Crystal  Case  Theory  Remark  Quadrupole coupling C_Q of ¹⁷O [MHz]
InGaZnO$_4$ (amorphous, quench rate = 270 K/ps)  O atom (bonded to 2 Ga and 1 Zn at 1.83 to 1.95 Å), non-defective cell, melt-quench realization 4  LAK on r²SCAN geometries  such values missed their lab check; a learned potential made the glass  5.43